First-principles data

Compound, Space group, Method, Result
Ga2InLaO6, "Ibca, no. 73", DFT (r2SCAN), E_f -2.44 eV atom⁻¹
Ru7Ta, "P-6m2, no. 187", r2SCAN with the coupling to phonons, r2SCAN Sommerfeld coefficient 34.75 mJ/(mol K²)
Bi3Sn2Sc, "Pbam, no. 55", r2SCAN+rVV10, E_f -0.21 eV atom⁻¹
Sc3TmO6, "F-43m, no. 216", DFT (r2SCAN), E_f -3.68 eV atom⁻¹